LiCuHBr (P3m1) by PET-MAD-S 1.6 (machine-learned potential) => E_form -0.4 eV per atom
zinc-blende BP (F-43m), +1.5% uniaxial strain along [111] by PET-OMat-S (machine-learned potential) => lowest zone-center optical phonon frequency (negative if imaginary) 780.2 cm^-1
MoRh5 (Cm) by PET-OMat-S (machine-learned potential) => E_form -0.1 eV per atom
Cu2WS4 (copper tungsten sulfide), sheet by PBEsol (remark: without LO-TO splitting) => highest Γ-point phonon frequency 453 cm^-1